Simulation summary

Calculations on a (001)-oriented surface of La<sub>2</sub>OsSiAs in P4/nmm with r²SCAN yield a surface formation energy of 0.5 J/m^2.